First-principles data

Crystal; Space group; Method; Remark; Result
hexagonal ScPdGa; P-62m; r2SCAN meta-GGA; metallic, and in good metals electrons carry most of the heat; "bulk modulus divided by modulus of rigidity 3.09; longitudinal sound velocity 4.86 km s⁻¹; shear sound velocity 2.31 km s⁻¹; Debye velocity 2.60 km s⁻¹; Debye temperature TD 300 K; minimum lattice thermal conductivity 0.79 W m-1 K-1"
Zr2Rh4Ir2B; I4/mmm; r2SCAN meta-GGA; -; formation energy from the elements -0.9 eV per atom
Sn2B2O5; P1; r2SCAN meta-GGA; -; electron effective mass m* 1.30 m_0
monoclinic boron disulfide (BS2); P21/c; r2SCAN+rVV10; -; "hole effective mass along the b axis 1.3 m_0; hole effective mass along c 4.7 m_0; mh* (⊥ bc plane) 32 m_0"
monoclinic FeV2O6; P21/c; r2SCAN+U; -; electron effective mass m* 12.00 m_0
monoclinic C16H14Ag4I5N; Pc; r2SCAN+rVV10; -; "mean Bader effective charge QB of Ag 0.33 e; mean Bader effective charge QB of C 0.05 e; mean Bader effective charge QB of N -1.32 e; mean Bader effective charge QB of H 0.09 e; mean Bader effective charge QB of I -0.41 e"
orthorhombic Sr2Ag5Al5; Amm2; r2SCAN meta-GGA; -; "mean Bader effective charge QB of Sr 1.40 e; mean Bader effective charge QB of Ag -1.35 e; mean Bader effective charge QB of Al 0.79 e"
orthorhombic Ca2CuP; Amm2; r2SCAN meta-GGA; -; "Im ε_inter at ħω = 0.5 eV 19; Im ε_inter at ħω = 0.75 eV 14; Im ε_inter at ħω = 1 eV 10; Im ε_inter at ħω = 1.25 eV 5.6; Im ε_inter at ħω = 1.5 eV 7.0; Im ε_inter at ħω = 2 eV 14"
orthorhombic La2CoSi; Amm2; r2SCAN with spin–orbit coupling; -; "MCA constant 0.39 MJ/m³; magnetocrystalline anisotropy energy 0.24 meV per magnetic atom"
Sb2Te2O7; C2/m; r2SCAN+rVV10; -; "electric field gradient Vzz at Sb -40.1 ×10²¹ V/m²; (Vxx − Vyy)/Vzz at the Sb site 0.34; magnitude of the Sb quadrupole coupling constant 527 MHz; highest nuclear quadrupole resonance frequency of antimony 155 MHz; electric field gradient Vzz at Te -50.0 ×10²¹ V/m²; (Vxx − Vyy)/Vzz at the Te site 0.62"
C5H6ClN3O; P21/c; r2SCAN+rVV10; -; E(VB) − E(VB−1) 0.00 eV
Na2PuZr2Se6; C2/m; r2SCAN+rVV10; -; "average QTAIM atomic volume of Na 9.4 Å³; average QTAIM atomic volume of Pu 21.1 Å³; average QTAIM atomic volume of Zr 14.0 Å³; average QTAIM atomic volume of Se 35.4 Å³"
tetragonal Li2CaTa2O7; I4/mmm; r2SCAN meta-GGA; -; "average QTAIM atomic volume of Li 3.2 Å³; average QTAIM atomic volume of Ca 12.2 Å³; average QTAIM atomic volume of Ta 8.8 Å³; average QTAIM atomic volume of O 14.8 Å³"
PdPt4Zn; P-1; r2SCAN meta-GGA; -; DOS at the Fermi level 1.02 per eV per atom
tetragonal FrSrAs; P4/nmm; r2SCAN+rVV10; -; "bulk modulus divided by modulus of rigidity 2.28; longitudinal sound velocity 2.49 km s⁻¹; shear sound velocity 1.31 km s⁻¹; Debye velocity 1.46 km s⁻¹; Debye temperature TD 126 K; minimum lattice thermal conductivity 0.24 W m-1 K-1"
KSnBi; P63mc; r2SCAN+rVV10; -; "ab-plane effective electron mass 0.16 m_0; conduction-band effective mass along c 0.11 m_0"